transition-state theory on r2SCAN+rVV10 run on bare Si(100), with buckled dimers (p(2×2)), reaction SiH3Cl → SiH3* + Cl*, 1.18 nm² cell, gas at 10 Pa (remark: this method missed its lab check on sticking probabilities; a lower path may exist; with estimated vibrations) finished: log10 of the net turnover frequency in s⁻¹ at 150 °C, neglecting competing reactions = 3.6, log10 of the net turnover frequency in s⁻¹ at 250 °C, neglecting competing reactions = 3.1, log10 of the net turnover frequency in s⁻¹ at 350 °C, neglecting competing reactions = 2.7, log10 of the net turnover frequency in s⁻¹ at 450 °C, neglecting competing reactions = 2.5